First-principles data

Q: What does DFT (r2SCAN) give for TiTaN2 in P4/mmm?
A: The modulus of elasticity in shear is 176 GPa and the Young's modulus E is 448 GPa.